First-principles data

We ran DD-r2SCANH on AgCrO2 (space group Cmcm) and found that its theoretical energy gap is 2.45 eV. Experiment gives AgCrO2 (R-3m) a band gap of 1.68 eV.

When tetragonal intermetallic TiTa3 (space group P4/nmm) (on the lattice of TiV3) is calculated with LDA, the theoretical energy gap is 0.00 eV.

We ran r2SCAN50 on tetragonal In2GaP2As (space group I-4m2) and found that its theoretical energy gap is 3.42 eV.

When LaSc2Ga2 (space group I4/mmm) is calculated with r2SCAN+rVV10, the theoretical energy gap is 0.00 eV.

We ran HSE06 on orthorhombic cesium gold bromide Cs2AuBr (space group Cmcm) and found that its theoretical energy gap is 1.21 eV.

When rhombohedral cesium yttrium telluride CsYTe2 (space group R3m) is calculated with HSE06, the theoretical energy gap is 2.12 eV.

We ran MVS on monoclinic ordered In0.75Ga0.25P0.75Sb0.25 (space group Cm) and found that its theoretical energy gap is 0.70 eV.

When triclinic zirconium gold chloride ZrAuCl6 (space group P-1) (-3% biaxial strain in the (010) plane, other dimensions held) is calculated with HSE06+D3(BJ), the theoretical energy gap is 0.00 eV.